compound, case, functional, remark, result
methylated a-SiO2 (SiOCH model) with 2.8 Si-CH3 and 1.4 OH per nm², "reaction O-[C4H12NSi]* + RuCp2 → O-Ru(C5H5)* + [C4H12NSi]C5H5 (RuCp2 = bis(cyclopentadienyl)ruthenium) at a full inhibitor layer of bis(dimethylamino)dimethylsilane (bound by SiMe2(NMe2)2 + H* → SiC4H12N* + C2H7N; 0.7 per nm²), in-plane cell area 1.45 nm², pressure of the gas 10 Pa", transition-state theory on optB88-vdW//r²SCAN+rVV10, not checked against measurements; a higher saddle may lie on the way; one patch of a glass that a learned potential made; the slab may have a lower form; with estimated vibrations, log10 of the rate constant of the reaction from the adsorbed state in s⁻¹ (250 °C) -21.2
bare Cu(111) surface, "reaction [C3H7Cl2Si]* + HfCp(NMe2)3 → NMe2* + [C3H7Cl2Si]Hf(C5H5)(NMe2)2* (HfCp(NMe2)3 = (cyclopentadienyl)tris(dimethylamido)hafnium) at a full inhibitor layer of trichloro(propyl)silane (bound by Si(nPr)Cl3 → SiC3H7Cl2* + Cl*; 2.0 per nm²), in-plane cell area 1.48 nm², pressure of the gas 10 Pa", transition-state theory on rev-vdW-DF2//r²SCAN+rVV10, not checked against measurements; an unconfirmed saddle; with estimated vibrations, log10 of the rate constant of the reaction from the adsorbed state in s⁻¹ (250 °C) -2.2
bare Ru(0001) surface, "reaction MoO2Cl2 → MoO2Cl* + Cl* at a full inhibitor layer of ethanol (bound by EtOH → C2H5O* + ½ H2; 5.7 per nm²), less one molecule per cell,, in-plane cell area 1.57 nm², pressure of the gas 10 Pa", transition-state theory on rev-vdW-DF2//r²SCAN+rVV10, "not checked against measurements; from a constrained structure, not a true saddle; the adsorbed precursor is ionized, so this holds only at about one per cell; the inhibitors move aside, over an unknown barrier; the top may be a constrained point on the way into the layer; with estimated vibrations", log10 of the rate constant of the reaction from the adsorbed state in s⁻¹ (400 °C) 9.0
a-HfO2 slab with 6.7 surface OH per nm², "reaction O-H* + HfCp2Me2 → O-Hf(C5H5)Me2* + CpH (HfCp2Me2 = bis(cyclopentadienyl)dimethylhafnium) at a full inhibitor layer of (dimethylamino)trimethylsilane (bound by SiMe3(NMe2) + H* → SiC3H9* + C2H7N; 2.5 per nm²), less one molecule per cell,, in-plane cell area 1.19 nm², pressure of the gas 10 Pa", transition-state theory on HSE06-D3(BJ)//r²SCAN+rVV10, "not checked against measurements; from a constrained structure, not a true saddle; one patch of a glass that a learned potential made; with estimated vibrations", log10 of the rate constant of the reaction from the adsorbed state in s⁻¹ (250 °C) -13.1
a-Al2O3 slab with 7.2 surface OH per nm², "reaction SiMe2(NMe2)2 → SiMe2(NMe2)* + NMe2* (SiMe2(NMe2)2 = bis(dimethylamino)dimethylsilane), in-plane cell area 1.11 nm², pressure of the gas 10 Pa", transition-state theory on optB88-vdW//r²SCAN+rVV10, r2SCAN+rVV10 missed its lab check on sticking probabilities; one patch of a glass that a learned potential made; other bonds change too; the saddle covers only part of the step; the slab has a lower form; with estimated vibrations, log10 of the rate constant of the reaction from the adsorbed state in s⁻¹ (250 °C) -5.2
bare W(110), "reaction Hf(NEtMe)4 → Hf(NEtMe)3* + NEtMe* (Hf(NEtMe)4 = tetrakis(ethylmethylamido)hafnium) at a full inhibitor layer of acetic acid (bound by AcOH → C2H3O2* + ½ H2; 7.4 per nm²), 1.48 nm² cell, gas at 10 Pa", transition-state theory on rev-vdW-DF2//r²SCAN+rVV10, "not checked against measurements; a surface atom is drawn up, over an unknown barrier; from a constrained structure, not a true saddle; the inhibitors move aside, over an unknown barrier; with estimated vibrations", log10 of the rate constant of the reaction from the adsorbed state in s⁻¹ (250 °C) -60.4
non-crystalline Si3N4 with 4.3 surface NH2 and 4.3 surface NH per square nanometer, "reaction [C5H7O2]* + Hf(NEtMe)4 → NEtMe* + [C5H7O2]Hf(NEtMe)3 (Hf(NEtMe)4 = tetrakis(ethylmethylamido)hafnium) at a full inhibitor layer of acetylacetone (enol) (bound by Hacac + NH2* → C5H7O2* + NH3; 3.4 per nm²), less one molecule per cell,, in-plane cell area 1.16 nm², pressure of the gas 10 Pa", transition-state theory on rev-vdW-DF2//r²SCAN+rVV10, "not checked against measurements; crowded by its periodic images; from a constrained structure, not a true saddle; its edge-sharing tetrahedra may be unusually reactive; one patch of a glass that a learned potential made; the slab has a lower form; with estimated vibrations", log10 of the rate constant of the reaction from the adsorbed state in s⁻¹ (250 °C) -26.0
"Si(110), with one H on each top Si atom", "reaction SiH3Me → SiH2Me* + H* (opening one of the surface's Si-Si bonds; SiH3Me = methylsilane), 1.25 nm² cell, gas at 10 Pa", transition-state theory on rev-vdW-DF2//r²SCAN+rVV10, this method missed its lab check on sticking probabilities; with estimated vibrations, log10 of the rate constant of the reaction from the adsorbed state in s⁻¹ (250 °C) -11.9